1. Heusler Ni2MnSn [Fm-3m]: r2SCAN cell length a 6.021 Å; vs observed: a = 6.059 Å (D0_3)